DFT results

TeClF<sub>5</sub> (tellurium chloropentafluoride) (P1, #1), (110) slab by r2SCAN+rVV10 → surface energy per unit area 0.10 J/m^2
CrMoAs<sub>22</sub>Te<sub>12</sub>Se<sub>24</sub> (P1, #1) by r2SCAN+rVV10 → bulk modulus B 28 GPa